First-principles data

elementary step NH2N* → NHN* + H* on β-Mo2N(001) (Mo/N termination); harmonic transition-state theory on rev-vdW-DF2 (remark: this method missed its lab check on barriers); log10 k_f(200 °C) in s⁻¹ 6.4; log10 k_f(300 °C) in s⁻¹ 7.5; log10 k_f(400 °C) in s⁻¹ 8.3; log10 of the backward rate constant in site⁻¹ s⁻¹ at 300 °C and unit coverages -0.3
Si2N2O (Cmc21), N on O's site next to O on N's site, charge -2, C1 symmetry; PBEsol at r2SCAN's lattice (remark: the structure may be metastable in r2SCAN); average distance between the defect O atom and 2 neighboring Si atoms 1.817 Å
a-InGaZnO (In:Ga:Zn = 4:1:1), Zn atom (bonded to 4 O; 2.44 Å from the defect) at an O vacancy (charge +2; the missing O was bonded to 1 In, 1 Ga and 2 Zn; nearest metals In at 2.3 Å, Zn at 2.4 Å, Zn at 2.5 Å, Ga at 3.1 Å and Zn at 3.2 Å); LAK on r2SCAN geometries (remark: such values missed their lab check; a learned potential made the glass; includes a lasting rearrangement of the glass); electric quadrupole interaction constant C_Q(⁶⁷Zn) -30.1 MHz
gaseous W(C6H6)(CO)2⁺, doublet, cation of: (benzene)dicarbonyltungsten; ωB97X-D3(BJ); W partial atomic charge (Hirshfeld) 0.34 e; Hirshfeld charge on the benzene ligand 0.47 e; Hirshfeld charge q(CO) of each carbonyl ligand 0.09 e; spin population (Hirshfeld) of the tungsten atom 0.77; Hirshfeld spin population on the benzene ligand 0.19; Hirshfeld α − β electron population per carbonyl ligand 0.02
gas-phase dissociative ionization e⁻ + i-C3F7OCH3 → CF3CF(O)CF3⁺ (rearranged) + CH3 + 2 e⁻, parent molecule: heptafluoroisopropyl methyl ether; PBE0-D3(BJ)//ωB97X-D3(BJ); thermochemical reaction threshold ΔE(0 K) 11.51 eV
first transition state in the aqueous cleavage of the Si-N bond of Si(NH2)3-N(SiH3)2 (a cluster model of silicon nitride) by HF with H3PO4, 3 further explicit waters, etchant at 1 mol/L, its parts already together, associative path; at this point: Si-F forms; ωB97M-V/SMD//B3LYP-D4; WBI of the Si–N bond to the leaving group 0.78; q_IAO(central Si) 1.75 e; IAO atomic charge on the departing N atom -1.31 e; Wiberg index for the partially formed Si-F bond 0.22
CH3C(CH)NCCH3 surface species on a CoSi2(111) slab with silicon termination; RPBE//rev-vdW-DF2 (remark: the same calculation in rev-vdW-DF2 missed its lab check); energy of formation from CH4(g), NH3(g) and H2(g) 6.83 eV
BOC(CH3)(CHC(CH3)(O)) adsorbed on the Co(0001) surface; optB88-vdW//rev-vdW-DF2 (remark: the same calculation in rev-vdW-DF2 missed its lab check; some starts fell apart, so it may be short-lived); E_form using BH3, H2O, CH4 and H2 gases as references 2.82 eV
the gas-phase dissociation GeMe3(SiMe3)⁺ → GeMe2(SiMe3)⁺ + CH3; ωB97M-V//ωB97X-D3(BJ) (remark: not checked against measurements); dissociation energy at 0 K 1.51 eV
dissociation step *Sc(CH3)Cl2 → *ScCl2 + *CH3 on the (111) facet of Al3Sc terminated by both Al and Sc; harmonic transition-state theory on r2SCAN+rVV10//rev-vdW-DF2 (remark: the same calculation in rev-vdW-DF2 missed its lab check on barriers); log10 k_f(200 °C) in s⁻¹ 6.6; log10 k_f(300 °C) in s⁻¹ 7.7; log10 k_f(400 °C) in s⁻¹ 8.5; log10 of the backward rate constant in site⁻¹ s⁻¹ at 300 °C and unit coverages 8.6
Mo(110) (clean surface), C atom (in C4F4; bonded to 2 C, and to 3 Mo of the surface) of reacted hexafluorobutadiene (split into C4F4 (on Mo) and 2 × F (on Mo)), surface coverage 0.89 nm⁻²; PBEsol ΔSCF on r2SCAN+rVV10 geometries (remark: not checked against measurements; other products may be lower); core-level C 1s binding-energy shift (relative to C bonded to 2 C and F in gaseous C4F6, after adding the adsorbate-free surface's work function) -5.50 eV
cyclo-C(C)CCCCHCH adsorption structure on Ru(10-15); optB88-vdW//rev-vdW-DF2 (remark: the same calculation in rev-vdW-DF2 missed its lab check); formation energy w.r.t. CH4(g) + H2(g) 8.11 eV
SrZnSi (P63/mmc), r2SCAN structure; LAK; ρ₀λ product along a (constant mean free path approximation) 82.5 ×10⁻¹⁶ Ω m²; resistivity–mean free path product for transport along c, constant-λ approximation 253 ×10⁻¹⁶ Ω m²; ρλ product (constant mean free path, from the direction-averaged conductivity) 106 ×10⁻¹⁶ Ω m²
one Co atom on free-standing monolayer 1T-PtSe2 with one Pt vacancy; rev-vdW-DF2 on r2SCAN+rVV10 geometries (remark: the same calculation in r2SCAN+rVV10 missed its lab check; a much deeper state that heals the lattice may be missing; a lower state that displaces an atom of the sheet isn't counted); E_b at the lowest-energy site, relative to the free atom (positive = bound) 5.03 eV; ΔE_min (ref. adatom on pristine sheet) -2.72 eV
m-ZrO2, P-on-O substitution (P_O), Wyckoff 4e, neighbour shell 3 × Zr + 1 × O, d_avg = 2.21 Å; r2SCAN; Q_Bader(P), q = +5 2.36 e; Q_Bader(P), q = +3 1.00 e; Q_Bader(P), q = +1 -0.23 e; Q_Bader(P), q = -1 -1.35 e
fragmentation of gas-phase IrI(CO)3⁺ to CO⁺ and neutral IrI(CO)2; ωB97M-V//ωB97X-D3(BJ) (remark: not checked against measurements); dissociation energy at 0 K 7.25 eV
a-InGaZnO (In:Ga:Zn = 1:3:2), Ga atom (neighbours O at 1.81, 1.88, 1.92 and 1.92 Å; H at 2.00 Å; nearest metal Ga at 2.86 Å; 1.89 Å from the defect) at an O vacancy holding one H (charge 0; as H on metal; the missing O was bonded to 3 Ga; nearest metals Ga at 1.9 Å, Ga at 1.9 Å, Ga at 2.5 Å, Ga at 3.3 Å and Ga at 3.3 Å); HSE06 on r2SCAN geometries (remark: a learned potential made the glass; this form is never the stable one in HSE06); s-orbital spin population in the atom's PAW sphere 0.003 electrons; on-site p spin magnetisation within the PAW radius 0.004 electrons; d-orbital spin population in the atom's PAW sphere 0.001 electrons
amorphous InGaZnO4 (a-InGaZnO4), O atom (bonded to 2 In and 1 Ga; 3.98 Å from the defect) at an O vacancy holding two H (charge +2; as one H on metal and a hydroxyl; the missing O was bonded to 2 Ga and 1 Zn; nearest metals Ga at 2.0 Å, Zn at 2.1 Å, Ga at 2.5 Å, Ga at 3.1 Å and In at 3.4 Å); r2SCAN (remark: such values missed their lab check; a learned potential made the glass); nuclear quadrupole coupling constant C_Q of ¹⁷O 3.99 MHz; EFG asymmetry parameter η 0.01
gas-phase dissociative electron attachment e⁻ + Co(MeCp)(CO)2 → Co(CO)2 + MeCp⁻; r2SCAN-D4//ωB97X-D3(BJ) (remark: not checked against measurements); thermochemical reaction threshold ΔE(0 K) 2.25 eV
AlN, Zn-on-Al substitution (Zn_Al), q = -1; HSE06 (partly with r2SCAN force constants) + T-matrix (remark: not checked against measurements; the defect's scattering is probably a little low; a weak resonance can come from the cell's size); ν_res for phonon scattering 4.8 THz
amorphous TiO2 with 4.1×10¹⁴ OH/cm², reaction MoCp2H2 → MoH(C5H5)2* + H* (MoCp2H2 = bis(cyclopentadienyl)dihydridomolybdenum), in-plane cell area 1.46 nm²; HSE06-D3(BJ)//r2SCAN+rVV10 (remark: r2SCAN+rVV10 missed its lab check on barriers; one patch of a glass that a learned potential made); activation energy E_a referenced to the adsorbed state 2.02 eV; TS energy relative to separated reactants 0.43 eV
ordered Hf0.5Zr0.5O2 (P2_1), Y-on-Zr substitution (Y_Zr), ordered alloy; r2SCAN; Q_Bader(Y), q = +1 2.25 e; Q_Bader(Y), q = -1 2.25 e
amorphous In-Ga-Zn oxide (In:Ga:Zn = 10:1:1), O atom (bonded to 2 In and 1 Zn at 1.99 to 2.05 Å), defect-free, quenched sample 2; HSE06 on r2SCAN geometries (remark: such values missed their lab check; a learned potential made the glass); nuclear quadrupole coupling constant C_Q of ¹⁷O 4.85 MHz
gaseous AsH2Me⁺, doublet, cation of: methylarsine; ωB97X-D3(BJ); As partial atomic charge (Hirshfeld) 0.59 e; net Hirshfeld charge on each monatomic H ligand of the central As 0.09 e; methyl ligand charge (Hirshfeld) 0.22 e; spin population (Hirshfeld) of the arsenic atom 0.81; Hirshfeld spin population on each terminal H atom bonded to the central As 0.04; sum of Hirshfeld atomic spin populations over the methyl ligand 0.11
hydrogenated amorphous silicon carbonitride (SiCN:H) with 39% H (modelled as Si36N22C28H54), one CH4 molecule, at one cell's bottleneck, centred 2.11 Å from the nearest atom of the undisturbed glass, closest contact H to H 1.95 Å; r2SCAN on r2SCAN+rVV10 geometries (remark: not checked against measurements; the glass is a bond-switching model); overall permeation barrier along the optimal minimum-energy path (MEP) through the glass, referenced to the isolated gas species 0.46 eV; percolation barrier for diffusion through the glass, measured from the deepest site 0.55 eV
monoclinic HfO2 (P21/c), Au on Hf's site, net spin 1 μB at charge -4 and 0 μB at charge -5; r2SCAN (remark: it has rearranged away from the named sites; one charge is never the lowest (negative U); an unsure charge correction; the host also self-traps holes; such barriers missed their lab check, and real ones can be far lower); classical hole capture barrier at charge -5 from the configuration coordinate diagram 2.22 eV; Marcus hole-capture barrier, q = -5 0.95 eV
initially unpassivated copper (110) surface with chlorine adsorbed to an areal density of 16.7 atoms/nm², reaction 1/2 Cl2(g) → Cl(surface), 0.72 nm² slab cell; RPBE//r2SCAN+rVV10 (remark: r2SCAN+rVV10 missed its lab check; a rebuilt layer, which a real surface needn't reach); mean reaction energy between zero coverage and this coverage -1.12 eV; mean reaction energy between 11.2 nm⁻² and this coverage -0.99 eV
gas-phase reaction BMe2(tBu) → BMe2 + tBu; PBE0-D3(BJ); r(B-C), leaving ligand, reactant geometry 1.590 Å; total Wiberg-Mayer bond order to the leaving ligand 0.94; compliance-based force constant of the bond that breaks 331 N/m; Bader charge of the leaving ligand in the reactant -0.65 e; non-ZPE-corrected dissociation energy to fragments in their unrelaxed geometries 435 kJ/mol
gaseous Zr(NMe2)2(OH), name: bis(dimethylamido)(hydroxo)zirconium; ωB97M-V//ωB97X-D3(BJ); proportion of Zr 4d character in the vertically ionised molecular orbital 64 %; proportion of Zr 5s character in the vertically ionised molecular orbital 32 %; hole-orbital RMS radius (vertical ionisation) 1.7 Å
C segregant at the coincidence interface between Rh(111) and β-Si3N4(0001), interfacial solute density of one atom per 1.56 nm², 25:3 surface cells in coincidence at 30°, Si3N4 side strained by 2% and 2%; RPBE (remark: the same calculation in r2SCAN missed its lab check; an idealized interface, with no sites tried inside the Si3N4); solute-induced change in the work of separation per solute atom in the Rice-Wang model, solute on the Rh side after fracture (negative = embrittling) 0.19 eV
ordered In0.125Al0.875N (Cm), As-on-Al substitution (As_Al), ordered compound, not a random alloy, Wyckoff site 2a, 4 × N at d_avg = 1.91 Å; DD-RSH-CAM; highest thermodynamically stable charge state 2 e; q_min (lowest stable charge state) -2 e
amorphous Si3N4 surface with 4.3 NH2 nm⁻² and 4.3 NH nm⁻², reaction [C5H7O2]* + Ti(NMe2)4 → NMe2* + [C5H7O2]Ti(NMe2)3 (Ti(NMe2)4 = tetrakis(dimethylamido)titanium) at a full inhibitor layer of acetylacetone (enol) (bound by Hacac + NH2* → C5H7O2* + NH3; 3.4 per nm²), 1.16 nm² surface unit cell, gas-phase pressure of 10 Pa; transition-state theory on ωB97M-V//r2SCAN+rVV10 (remark: not checked against measurements; from a constrained structure, not a true saddle; its edge-sharing tetrahedra may be unusually reactive; one patch of a glass that a learned potential made; the slab has a lower form; with estimated vibrations); Arrhenius E_a of the reaction from the adsorbed state at 250 °C 5.38 eV; log10 k_fwd (k_fwd in s⁻¹, adsorbed reactant) at 250 °C -41.0; log10 of the reaction probability per surface collision at 250 °C -53.0